{"formula": "a free-standing (111) film of 10 cation layers cut from polar orthorhombic (Pca21) HfO2", "case": "polar axis c, bare", "xc": "r²SCAN+rVV10", "remark": "the same calculation in HSE06 missed its lab check; the k-mesh can miss a band edge", "bulk-referenced IP on the positive side of the polarization [eV]": 5.07, "E_vac − E_VBM(bulk) at the negative polar surface [eV]": 9.74}
{"formula": "a free-standing (010) film of 6 cation layers cut from polar orthorhombic (Pca21) Hf0.5Zr0.5O2", "case": "polar axis c, Hf and Zr in alternate planes, 2×1 cell, bare, doped with 2 N for O and 1 O vacancy per 53 Å² cell, dopants in the second cation layer", "xc": "r²SCAN+rVV10", "remark": "not checked against measurements; the k-mesh can miss a band edge", "depth of the valence band maximum below the vacuum level of the face near the dopants [eV]": 7.74, "ionization energy at the surface far from the dopants [eV]": 8.08, "electron affinity Eea of the film face nearer the dopant atoms [eV]": 4.22, "depth of the conduction band minimum below the vacuum level of the far face [eV]": 4.56, "calculated VBM–CBM gap (counting any surface states) [eV]": 3.52}